Calculated properties

At the r2SCAN meta-GGA level, an Ag dopant on a Ti site in rutile (titanium dioxide) shows a distance between Ag and its nearest neighbor O in the -3 charge state of 2.14 angstrom and an off-center displacement of Ag (charge state -3) of 0.00 angstrom.
At the DD-RSH-CAM level, an Ag dopant on a Ga site in monoclinic gallium oxide (4i Wyckoff site, 6 O neighbours, mean distance 2.00 Å) (remark: this charge state isn't settled) shows a distance between Ag and its nearest neighbor O in the -1 charge state of 2.06 angstrom, an off-center displacement of Ag (charge state -1) of 0.03 angstrom, a distance between Ag and its nearest neighbor O in the -2 charge state of 2.22 angstrom and an off-center displacement of Ag (charge state -2) of 0.30 angstrom.